{"compound": "SiO2(101) (α-cristobalite, 4.9 single silanols/nm²)", "system": "band of the bend of OH bonded to Mo (one mode per cell) at the reacting site after the step O-MoCl4* + H2O + H2O → O-MoCl3(OH)* + HCl + H2O (earlier: MoCl5 binds at O-H and loses Cl as HCl), 1.6 nm² cell", "method": "PBEsol", "remark": "such values missed their lab check in r2SCAN+rVV10; the product may have lower forms", "harmonic wavenumber [cm-1]": 819}
{"compound": "Si(001)-2×1 surface without adsorbates", "system": "band of the scissor of SiH2 bonded to Ge and Si (mixed with the scissor of SiH2 bonded to Si; one mode per cell) at the reacting site after the step Si2H6(g) → Si2H5* + H* (at the two atoms of one dimer (bare Si and bare Ge)), 2.4 nm² cell", "method": "rev-vdW-DF2", "remark": "the product may have lower forms", "harmonic wavenumber [cm-1]": 881}
{"compound": "wurtzite AlN", "space_group": "P63mc", "system": "interstitial H, charge -1, C3v symmetry, local vibrational mode: the highest of 2, 2-fold degenerate", "method": "PBEsol at r²SCAN's lattice", "harmonic wavenumber [cm-1]": 1641}
{"compound": "monoclinic HfO2", "space_group": "P21/c", "system": "Sn on Hf's site next to interstitial H, charge +1, C1 symmetry, local vibrational mode: the highest of 2, mainly a stretch of O-H", "method": "r²SCAN", "harmonic wavenumber [cm-1]": 3517, "harmonic wavenumber (D in place of the defect's H) [cm-1]": 2558, "harmonic wavenumber (¹⁸O in place of ¹⁶O at an O 0.98 Å from the defect's H) [cm-1]": 3506}
{"compound": "4H-carborundum", "system": "magnesium-chlorine pair (MgSi–ClC), 4H polytype, charge -1, C1 symmetry, local vibrational mode: the only one, mostly of atoms other than the defect's Mg", "method": "PBEsol at r²SCAN's lattice", "remark": "may lie within the host's longitudinal optical band", "harmonic wavenumber [cm-1]": 950}
{"compound": "β-trisilicon tetranitride", "system": "vacancy-carbon pair (VN–CSi), charge +1, Cs symmetry, local vibrational mode: the highest of 2, mainly a stretch of N-C", "method": "r²SCAN", "harmonic wavenumber [cm-1]": 1290, "harmonic wavenumber (¹³C in place of ¹²C at the defect's C) [cm-1]": 1259, "harmonic wavenumber (¹⁵N in place of ¹⁴N at an N 1.38 Å from the defect's C) [cm-1]": 1280}
{"compound": "hydroxylated α-Al2O3(0001), with 15.3 bridging OH per nm²", "system": "loss peak (mostly the O-H stretch of OH bonded to two Al; the lower in wavenumber of 2 such) in the infrared difference spectrum (after less before, reacting groups only, field normal to the surface, 20 cm-1 line width) of the step O-H* + O-HfCl3* → (O)2HfCl2* + HCl (earlier: HfCl4 binds at O-H and loses Cl as HCl), 1.4 nm² cell", "method": "r²SCAN+rVV10", "remark": "such values missed their lab check in r2SCAN+rVV10; the product may have lower forms", "harmonic wavenumber [cm-1]": 3793}
{"compound": "Ge(100)-(2×1), with one OH and one H on each dimer, and every OH on the same side of the row", "system": "band of the bend of GeH bonded to three Ge (the lower in wavenumber of 2 such; one mode per cell) at the reacting site after the step O-H* + Hf(NMe2)4 → O-Hf(NMe2)3* + HNMe2, 1.3 nm² cell", "method": "r²SCAN+rVV10", "remark": "the product may have lower forms", "harmonic wavenumber [cm-1]": 537, "harmonic wavenumber with D in place of H [cm-1]": 383}